Calculated properties

## tetragonal Sr<sub>2</sub>Cu<sub>4</sub>SbAs<sub>3</sub> in P-4m2
r2SCAN results
states at Fermi level with spin-orbit coupling: 0.29 per eV per atom

## orthorhombic Y<sub>2</sub>IrAs in Amm2
r2SCAN results
states at Fermi level with spin-orbit coupling: 0.32 per eV per atom